With r2SCAN+rVV10 shifted to the HSE06 gap, we obtain for orthorhombic BNH2Br2 [Cmc21] a refractive index at 589 nm (along a) of 1.86, a refractive index at 589 nm (along b) of 1.72 and a refractive index at 589 nm (along c) of 1.74.